Calculated properties

Q: What does r2SCAN+rVV10 give for O/Cu(100) with 1.0 O atoms nm⁻² adsorbed on the originally clean surface (1.01 nm² surface cell) (remark: from a provisional projection)?
A: The mean ICOHP per O-Cu bond, added O with 4 Cu neighbors is -1.77 eV and the mean oxygen–copper bond order (ICOBI) for added oxygen bound to 4 Cu is 0.21.